{"compound": "zinc-blende GaP", "space_group": "F-43m", "system": "N on P's site next to a vacancy of Ga, charge -2, spin 1/2, about C1 symmetry, nucleus: P with 4 Ga at 2.36 to 2.38 Å, 3.94 Å from the atom with the most spin", "method": "r²SCAN on HSE06 geometries", "remark": "the isotropic part lacks core polarization", "isotropic ³¹P hyperfine coupling a [MHz]": 26.4, "axial ³¹P hyperfine coupling b (A∥ = a + 2b) [MHz]": 10.9}
{"compound": "InP (indium phosphide)", "system": "Si–P defect pair (Si_In–P_In), charge +2, spin 1/2, about Cs symmetry, nucleus: P with 1 P at 2.25 Å and 3 In at 2.63 to 2.66 Å, 4.29 Å from the atom with the most spin", "method": "r²SCAN on HSE06 geometries", "remark": "the isotropic part lacks core polarization", "isotropic ³¹P hyperfine coupling a [MHz]": 89.4, "axial ³¹P hyperfine coupling b (A∥ = a + 2b) [MHz]": 23.6}